r2SCAN+rVV10//rev-vdW-DF2 gives a CH3C overlayer on the Si-terminated (011) face of PtSi (b < a < c axis setting) (supercell area of 1.58 nm²) (remark: not checked against measurements; the surface itself rearranges; at best metastable in rev-vdW-DF2; lies above a mixture of thinner and denser layers in rev-vdW-DF2; may be far too high, as forms that rebuild the surface were set aside) a mean formation energy per adsorbate at 6.3 per nm², against CH4(g) and H2(g) of 2.67 eV.

optB88-vdW//rev-vdW-DF2 predicts that SiH/Ru(10-11) (supercell area of 0.93 nm²) has a mean formation energy per adsorbate at 1.1 per nm², against SiH4(g) and H2(g) of -2.24 eV, a mean formation energy per adsorbate at 4.3 per nm², against SiH4(g) and H2(g) of -2.18 eV, a mean formation energy per adsorbate at 7.6 per nm², against SiH4(g) and H2(g) of -2.06 eV, a mean formation energy per adsorbate at 8.6 per nm², against SiH4(g) and H2(g) of -1.95 eV, a mean formation energy per adsorbate at 9.7 per nm², against SiH4(g) and H2(g) of -1.90 eV and a mean formation energy per adsorbate at 11.9 per nm², against SiH4(g) and H2(g) of -1.70 eV.

optB88-vdW//rev-vdW-DF2 gives an adsorbed layer of N(CH3)2 on Si-terminated NiSi2(111) (supercell area of 1.15 nm²) (remark: not checked against measurements; the surface itself rearranges; a forced packing, past saturation) an adsorbate formation energy, averaged over all adsorbates at 6.9/nm², with respect to CH4(g), NH3(g) and H2(g) of 2.15 eV.

rev-vdW-DF2 gives an adsorbed layer of SiF on Si-terminated C54-TiSi2(111) (supercell area of 1.36 nm²) (remark: not checked against measurements; lies above a mixture of thinner and denser layers in rev-vdW-DF2) an adsorbate formation energy, averaged over all adsorbates at 7.3/nm², with respect to HF(g), SiH4(g) and H2(g) of -1.48 eV.

optB88-vdW//rev-vdW-DF2 gives an adlayer of NH on Al/Ir-terminated IrAl(110) (1.02 nm² cell) (remark: not checked against measurements) a mean formation energy per adsorbate at 1.0 per nm², against NH3(g) and H2(g) of -0.20 eV, a mean formation energy per adsorbate at 3.9 per nm², against NH3(g) and H2(g) of -0.22 eV, a mean formation energy per adsorbate at 5.9 per nm², against NH3(g) and H2(g) of -0.23 eV and a mean formation energy per adsorbate at 7.8 per nm², against NH3(g) and H2(g) of -0.18 eV.

rev-vdW-DF2 predicts that surface-bound SiCl on the mixed Co/Si-terminated (110) plane of CoSi2 (supercell area of 1.21 nm²) (remark: not checked against measurements; the surface itself rearranges; at best metastable in rev-vdW-DF2; a forced packing, past saturation) has an adsorbate formation energy, averaged over all adsorbates at 10.7/nm², with respect to SiH4(g), HCl(g) and H2(g) of -1.09 eV.

RPBE//rev-vdW-DF2 gives OH* on Si-terminated tetragonal MoSi2(112) (supercell area of 1.24 nm²) (remark: not checked against measurements; the surface itself rearranges) a mean formation energy per adsorbate at 6.5 per nm², against H2O(g) and H2(g) of -0.87 eV, a mean formation energy per adsorbate at 9.7 per nm², against H2O(g) and H2(g) of -0.69 eV, a mean formation energy per adsorbate at 11.3 per nm², against H2O(g) and H2(g) of -0.63 eV and a mean formation energy per adsorbate at 12.9 per nm², against H2O(g) and H2(g) of -0.59 eV.

r2SCAN+rVV10//rev-vdW-DF2 predicts that an adlayer of SiF on Ru/Si-terminated CsCl-type RuSi(110) (0.97 nm² cell) (remark: not checked against measurements; the surface itself rearranges; at best metastable in rev-vdW-DF2) has an adsorbate formation energy, averaged over all adsorbates at 14.4/nm², with respect to HF(g), SiH4(g) and H2(g) of -1.20 eV.

rev-vdW-DF2 predicts that C adlayer on the mixed N/Ti-terminated TiN(100) surface (supercell area of 1.07 nm²) (remark: not checked against measurements; the surface itself rearranges; at best metastable in rev-vdW-DF2) has a mean formation energy per adsorbate at 7.5 per nm², against CH4(g) and H2(g) of 3.38 eV.

RPBE//rev-vdW-DF2 gives Mo(110) with an adlayer of B atoms (supercell area of 1.12 nm²) a mean formation energy per adsorbate at 0.9 per nm², against BH3(g) and H2(g) of -0.77 eV, a mean formation energy per adsorbate at 5.3 per nm², against BH3(g) and H2(g) of -1.21 eV, a mean formation energy per adsorbate at 10.7 per nm², against BH3(g) and H2(g) of -1.23 eV, a mean formation energy per adsorbate at 22.3 per nm², against BH3(g) and H2(g) of -1.17 eV and a mean formation energy per adsorbate at 23.2 per nm², against BH3(g) and H2(g) of -1.17 eV.

rev-vdW-DF2 predicts that an adlayer of Al(CH3) on Pt(111) (1.29 nm² cell) (remark: not checked against measurements; the surface itself rearranges; a forced packing, past saturation) has a mean formation energy per adsorbate at 10.9 per nm², against Al(s), CH4(g) and H2(g) of -1.03 eV.

rev-vdW-DF2 predicts that N adlayer on the mixed Al/Rh-terminated RhAl(110) surface (supercell area of 1.01 nm²) (remark: not checked against measurements) has an adlayer formation energy per adsorbate at 1.0/nm², with gas-phase N2 as the reference state of 0.04 eV and an adlayer formation energy per adsorbate at 4.0/nm², with gas-phase N2 as the reference state of 0.07 eV.

optB88-vdW//rev-vdW-DF2 gives Si-terminated Mo5Si3(110) with an adlayer of O atoms (supercell area of 1.01 nm²) (remark: not checked against measurements; the surface itself rearranges; at best metastable in rev-vdW-DF2) an adlayer formation energy per adsorbate at 23.9/nm², with gas-phase O2 as the reference state of -3.38 eV.

RPBE//rev-vdW-DF2 gives NiSi(111) slab with Ni/Si termination and an adsorbed layer of Ni atoms (supercell area of 1.16 nm²) (remark: not checked against measurements; lies above a mixture of thinner and denser layers in rev-vdW-DF2; may be far too high, as forms that rebuild the surface were set aside) a mean energy of formation per adsorbate from Ni(s) at 10.4 per nm² of -0.19 eV.

rev-vdW-DF2 predicts that an adlayer of OH on silicon-terminated RhSi (011) of MnP prototype (lattice constants b < a < c) (supercell area of 1.58 nm²) (remark: not checked against measurements; the surface itself rearranges) has a mean formation energy per adsorbate at 11.4 per nm², against H2O(g) and H2(g) of -0.68 eV.

RPBE//rev-vdW-DF2 predicts that adsorbed NH2 on the Ni-terminated (100) surface of δ-Ni2Si (axis setting b < a < c) (supercell area of 1.05 nm²) (remark: not checked against measurements; the surface itself rearranges; at best metastable in rev-vdW-DF2; a forced packing, past saturation) has a mean formation energy per adsorbate at 15.3 per nm², against NH3(g) and H2(g) of 1.01 eV.